crystal; symmetry; theory; formation energy from the elements [eV atom⁻¹]
Pd3Au2Sn8; Cmmm, no. 65; r²SCAN; -0.1
Ga3Bi2; R-3c, no. 167; r2SCAN+rVV10; 0.2
Cs2Rb4ZnFeO5; Cm, no. 8; r2SCAN+U; -1.4
Ni5Pt; P4/mmm, no. 123; r²SCAN; 0.0
Ta2SnB; P63/mmc, no. 194; r²SCAN; -0.4
AgCrIrO6; P-31c, no. 163; r²SCAN; -1.0
BaPt2GaGe; I4mm, no. 107; r²SCAN; -0.8
Li4Mn3Fe(BO3)4; P1, no. 1; r2SCAN+U; -2.4
YAmV2O8; I-4m2, no. 119; r²SCAN; -3.1
SrAgPuCl6; P-31c, no. 163; r2SCAN+U; -2.1
Y4CoSe2S; P2/m; r²SCAN; -1.6
KSbTeO6; P312, no. 149; r²SCAN; -1.5